First-principles data

With HSE12s, we obtain for Sc$_2$PtPd (No. 123) an elastic stiffness constant C$_{13}$ of 114.1 GPa, an elastic stiffness constant C$_{33}$ of 145.9 GPa, an elastic stiffness constant C$_{44}$ of 46.67 GPa, a Poisson's ratio (Hill) of 0.365, an isotropic aggregate V$_P$ of 4.467 km s⁻¹ and a transverse acoustic velocity v$_T$ in polycrystalline form of 2.060 km s⁻¹.
Calculations on PdIn$_2$ (No. 166) with HSE06 hybrid DFT yield an enthalpy of formation of -0.4 eV atom⁻¹.